{"formula": "GaAsP (43.75% P)/GaAs heterojunction on a (001) GaAs0.9375Sb0.0625 substrate", "xc": "HSE06+SOC", "CBM of GaAs relative to GaAs0.5625P0.4375 [eV]": -0.243, "VBM of GaAs0.5625P0.4375 relative to GaAs [eV]": -0.112, "calculated band gap of GaAs0.5625P0.4375 [eV]": 1.590, "calculated band gap of GaAs [eV]": 1.235}
{"formula": "F-43m CuBr(110) on F-43m InP(110)", "xc": "r2SCAN+rVV10 with HSE06 band edges", "remark": "not checked against measurements", "VBM of CuBr relative to InP [eV]": -0.05, "CBM of CuBr relative to InP [eV]": 0.76}
{"formula": "Mo deposited on GaP(100)", "xc": "r2SCAN with HSE06 band edges", "remark": "this method failed a lab check: a barrier's change between two contacts on one III–V crystal; this method failed a lab check: a barrier's change between two nitrides or other such compounds on Si or Ge", "Schottky barrier to the conduction band [eV]": 1.22, "Schottky barrier to the valence band [eV]": 1.01, "experimental value": "Mo on GaP: Schottky barrier for electrons = 1.13 eV (300 K, n-type, chemically etched surface)"}
{"formula": "AlGaN (50% Al)/AlGaN (18.75% Al) heterojunction on a (0001) AlN substrate", "xc": "HSE06+SOC", "remark": "this method failed a lab check: barrier for holes", "VBM of Al0.5Ga0.5N relative to Al0.1875Ga0.8125N [eV]": -0.291}